First-principles data

Within r2SCAN shifted to the HSE06 gap, RbC₄N₅ (space group #14) is found to have a n∞ of 1.69, a high-frequency dielectric constant ε∞ of 2.86, a real refractive index (589 nm) of 1.73, a Δn (long-wavelength limit) of 0.401, a birefringence (λ = 589 nm) of 0.443 and a νd of 24.

KCdPuTe₃ (space group #63) was studied in r2SCAN+rVV10 shifted to the HSE06 gap, where its n∞ equals 2.50, its high-frequency dielectric constant ε∞ equals 6.24, its real refractive index (589 nm) equals 2.85, its Δn (long-wavelength limit) equals 0.162, its birefringence (λ = 589 nm) equals 0.416 and its energy at which direct absorption first reaches 1 per micrometre equals 2.13 eV.

Ba₄MgSi₂N₆ (space group #70) was studied in r2SCAN shifted to the HSE06 gap, where its n∞ equals 2.28, its high-frequency dielectric constant ε∞ equals 5.19, its real refractive index (589 nm) equals 2.41, its Δn (long-wavelength limit) equals 0.049, its birefringence (λ = 589 nm) equals 0.089 and its energy at which direct absorption first reaches 1 per micrometre equals 2.75 eV.

Within r2SCAN+U shifted to the HSE06 gap, Pb₈Fe₃F₂₄ (space group #2) is found to have a n∞ of 1.81, a high-frequency dielectric constant ε∞ of 3.29, a real refractive index (589 nm) of 1.85, a Δn (long-wavelength limit) of 0.025, a birefringence (λ = 589 nm) of 0.031 and an energy at which direct absorption first reaches 1 per micrometre of 3.35 eV.

ZnBeS₂ (space group #31) was studied in r2SCAN shifted to the HSE06 gap, where its n∞ equals 2.26, its high-frequency dielectric constant ε∞ equals 5.13, its real refractive index (589 nm) equals 2.33, its Δn (long-wavelength limit) equals 0.034, its birefringence (λ = 589 nm) equals 0.039 and its νd equals 26.

Within r2SCAN shifted to the HSE06 gap, Li₂Zr₂CoIrSn₂ (space group #115) is found to have a n∞ of 4.04, a high-frequency dielectric constant ε∞ of 16.3, a real refractive index (589 nm) of 5.57, a Δn (long-wavelength limit) of 0.019, a birefringence (λ = 589 nm) of 0.028 and an energy at which direct absorption first reaches 1 per micrometre of 1.96 eV.

Within r2SCAN+rVV10 shifted to the HSE06 gap, MgIn2Te4 (space group R-3m) is found to have a n∞ of 2.86, a high-frequency dielectric constant ε∞ of 8.18, a real refractive index (589 nm) of 3.23, a Δn (long-wavelength limit) of 0.301, a birefringence (λ = 589 nm) of 0.603 and an energy at which direct absorption first reaches 1 per micrometre of 1.55 eV.

Fr₂NaCrH₆ (space group #164) was studied in r2SCAN shifted to the HSE06 gap, where its n∞ equals 1.69, its high-frequency dielectric constant ε∞ equals 2.86, its real refractive index (589 nm) equals 1.72, its Δn (long-wavelength limit) equals 0.011, its birefringence (λ = 589 nm) equals 0.012 and its νd equals 29.

NaSbTeSe (space group #160) was studied in r2SCAN+rVV10 shifted to the HSE06 gap, where its n∞ equals 3.66, its high-frequency dielectric constant ε∞ equals 13.4, its real refractive index (589 nm) equals 4.73, its Δn (long-wavelength limit) equals 0.494, its birefringence (λ = 589 nm) equals 1.360 and its energy at which direct absorption first reaches 1 per micrometre equals 1.68 eV.

Within r2SCAN shifted to the HSE06 gap, LiCa₇Ge₃H₃ (space group #62) is found to have a n∞ of 3.29, a high-frequency dielectric constant ε∞ of 10.8, a real refractive index (589 nm) of 4.17, a Δn (long-wavelength limit) of 0.157, a birefringence (λ = 589 nm) of 0.556 and an energy at which direct absorption first reaches 1 per micrometre of 1.42 eV.

Within r2SCAN shifted to the HSE06 gap, Gd₆NpO₁₂ (space group #148) is found to have a n∞ of 2.04, a high-frequency dielectric constant ε∞ of 4.18, a real refractive index (589 nm) of 2.09, a Δn (long-wavelength limit) of 0.048, a birefringence (λ = 589 nm) of 0.052 and a νd of 31.

Within r2SCAN+rVV10 shifted to the HSE06 gap, SeOF₂ (space group #4) is found to have a n∞ of 1.80, a high-frequency dielectric constant ε∞ of 3.24, a real refractive index (589 nm) of 1.83, a Δn (long-wavelength limit) of 0.025, a birefringence (λ = 589 nm) of 0.029 and a νd of 36.